DFT results

Calculations on the band of the bend of OH bonded to Si (the highest in wavenumber of 3 such; one mode per cell) at the reacting site before the step O-H* + SiMe3(OMe) → O-SiMe2(OMe)* + CH4 on a-SiO2 (4.1 OH/nm²) (1.5 nm² surface cell) with PBEsol (remark: not checked against measurements; one small patch, and a learned potential made the glass; rough, from few k-points) yield an in-plane IR intensity per cell (x + y) of 210 km/mol.